Calculated properties

1. MnAs (P63/mmc): r²SCAN ΔEf -0.42 eV/atom; vs experiment: MnAs (NiAs type, P63/mmc): formation enthalpy = -57.7 kJ/mol (298 K)
2. YCo (Pnma): r²SCAN V/N 21.0 Å³ per atom
3. NbSiSe3 (R-3): r²SCAN+rVV10 calculated minimum direct band gap 0.47 eV, calculated band gap with SOC 0.22 eV
4. YBiSnO6 (P321): r²SCAN+rVV10 V/N 13.3 Å³ per atom